Compound & Space group & Case & Functional & Remark & Result \\
\hline
ordered Cd$_{0.75}$Zn$_{0.25}$O & Pmn2$_1$ & - & HSE06 hybrid DFT & - & E$_f$ -1.1 eV per atom \\
AlPtY & Pnma & - & r²SCAN, from the Fermi surface & - & ⟨ω$_p$⟩ 3.56 eV \\
Rb2S & Pnma & (110) surface & r²SCAN+rVV10 & - & surface energy per unit area 0.4 J/m2 \\
InTa$_3$ & P4/mmm & - & optB86b-vdW & - & atomic volume 19 Å³/atom \\
CrMgO$_{12}$P$_3$Ti & R3c & - & Boltzmann equation in r²SCAN+U & - & off-diagonal share of the phonon thermal conductivity at 300 K in an r2SCAN+U BTE calculation 18.73 %; average frequency-normalised phonon broadening at 300 K at the r2SCAN+U level 2.3 % \\
barium calcium vanadium oxide (BaCaV$_{2}$O$_{7}$) & No. 62 & - & r²SCAN+U & - & bulk modulus K 55 GPa \\
cadmium orthosilicate & Imma & - & HSE06 hybrid DFT & - & theoretical E$_g$^dir 3.01 eV \\
ordered Ga$_{0.75}$Al$_{0.25}$P & I$\bar{4}$2m & - & r²SCAN, of the electrons alone, at long wavelengths & - & optical birefringence 0.001; index of refraction 2.965 \\
DyFeMn & Imma & - & r2SCAN meta-GGA & - & elastic shear modulus 29 GPa; Young's modulus E 75 GPa \\
protactinium monocarbide & Fm$\bar{3}$m & - & r²SCAN+rVV10, for the best-conducting or the mean polarisation & above a zero of ε1 at 1.11 eV that is too damped to count & lowest plasmon energy ħω_p (highest-conductivity or averaged polarization) 5.46 eV \\
N$_3$VZn$_2$ & Cmc2$_1$ & - & r2SCAN meta-GGA & - & theoretical density 5.39 g/cm^3; energy relative to the most stable decomposition products -126 meV per atom; cohesive energy 4.24 eV per atom \\
B$_2$MoNi & Pnma & spin-orbit: if heavy & r2SCAN meta-GGA & - & r2SCAN logarithmically averaged phonon energy ħω_log, with the spin-orbit coupling correction if any 25.8 meV; λ × mean-squared phonon energy 389 meV² \\
Zn3Ta2O8 & C2/c & temperature: 300, grain: 1 & r2SCAN meta-GGA & - & κ$_L$ along c at 300 K (r2SCAN-BTE) 5.66 W/(m·K) \\
AlFe$_7$ & Im$\bar{3}$m & - & r²SCAN+DMFT at 600 K with a fixed double counting, paramagnetic, from the conductivity under 0.5 eV & - & DMFT plasma frequency from the optical conductivity below 0.5 eV 4.71 eV \\
Mn$_3$NbTi$_3$ & P$\bar{6}$m2 & - & r²SCAN, with independent particles & - & imaginary part of the film's refractive index at 365 nm 3.03; film RI at 365 nm 2.56 \\
Br$_4$MgNi & R$\bar{3}$m & - & r²SCAN+rVV10 & - & theoretical density 4.49 g/cm^3; energy relative to the most stable decomposition products 9 meV per atom; cohesive energy 3.29 eV per atom \\